Computed values

a-InGaZnO4 cooled at a rate of 3 × 10¹² K/s, O atom (bonded to 2 In, 1 Ga and 1 Zn; 1.67 Å from the defect) at interstitial H (charge -1; as a hydroxyl; nearest metals Zn at 2.4 Å, Ga at 2.5 Å, In at 2.6 Å, In at 2.7 Å and Zn at 3.0 Å) / r2SCAN meta-GGA (remark: not checked against measurements; a learned potential made the glass; it may ionize in a larger cell; metals trap two of the electrons, and in HSE06 such forms are almost never as stable as charge +1; includes a lasting rearrangement of the glass; without the cell's charged background, about 0.2 eV higher per unit of positive charge; with the core hole its sign may differ) / O 1s binding energy shift in the initial-state approximation, relative to the O mean in the pristine film: -0.18 eV / O 1s binding energy shift in the initial-state approximation, relative to the same atom without the defect: 0.34 eV